Calculated properties

compound & space group & case & method & remark & net magnetization [Bohr magnetons per atom] & expt. \\
\hline
FeCo$_2$Pd$_3$ & Cm & - & DFT (r2SCAN) & - & 1.3 & - \\
MnFe & - & (101) film, about 8 Å thick ({111} on the underlying cubic axes), with Pt for the outermost Mn & DFT (PBE) & doubtful: the cells may be in different spin or electronic states, so their differences needn't come from the stated change & 0.6 & - \\
AuCuFe2Bi2 & - & (001) film, about 8 Å thick, with Sb for the outermost Bi & DFT (PBEsol) & - & 1.0 & - \\
CoPdNi & P3m1 & - & vdW-DF2 & - & 0.9 & - \\
CoFe & Cmmm & - & DFT (LDA) & - & 2.1 & CoFe (ordered CsCl type, Pm-3m): saturation moment per atom = 2.5 μB (298 K, atomically ordered, approximate value) \\
Fe2O3 & R-3c & - & DFT (r2SCAN) & - & 1.3 & Fe2O3 (γ): saturation moment per atom = 0.472 μB (4.2 K) \\
Mn$_2$Sb (dimanganese antimonide) & P4/nmm & (100) slab, d$_{slab}$ = 3.9 Å & DFT (LDA) & not the ground state & 2.2 & - \\
(010)-oriented CoPtNi surface & Imm2 & d$_{slab}$ = 3.6 Å & DFT (PBE) & - & 1.1 & - \\